DFT results

| Formula | Symmetry | Case | Method | Remark | Electron affinity [eV] | expt. |
|---|---|---|---|---|---|---|
| Al$_{3}$AsN$_{2}$ | P3m1 | (11$\bar{2}$0) surface, 6.5 Å film | GGA-PBE | - | 3.87 | - |
| GeSi$_{2}$ | C2/m | (100) surface, 11.8 Å film, hydrogen-capped | HSE06@PBE | - | 3.33 | - |
| HfNiSi | F$\bar{4}$3m | (110) surface, 4.0 Å film | PW91 | - | 3.33 | - |
| Sb2SeTe2 | Pm | sheet, 2 layers | PBE+D3(BJ) | doubtful | 4.60 | - |
| SSeZn$_{2}$ | R3m | (11$\bar{2}$0) surface, 4.0 Å film | GGA-PBE | - | 3.37 | - |
| GeSiO4 | Pc | (010) surface, 7.1 Å film | PBE0@PBE | - | 4.05 | - |
| Al2PAs | R3m | (11-20) surface, 3.9 Å film | revPBE | - | 3.64 | - |
| zincblende boron phosphide | F$\bar{4}$3m | (110) surface, 9.6 Å film | HSE06@PBE | - | 4.79 | - |
| Rh2O3(II)-type alumina | - | (010) surface, 4.8 Å film | optB88-vdW | - | 4.16 | Al2O3 (phase not stated): electron affinity 1.92 eV |
| Ta3N5 | Cmcm | (001) surface, 10.2 Å film | GGA-PBEsol | - | 3.61 | - |
| ZrO2 | Pca21 | (100) surface, 8.0 Å film | GGA-PBE | doubtful: the cells may differ in a second way, such as a distortion that only some of them made, so their differences needn't come from the stated change | 3.43 | ZrO2 (phase not stated): electron affinity 2.4 eV |
| CaISbSr | P4/mmm | (110) surface, 13.2 Å film | HSE06+D4 | - | 2.94 | - |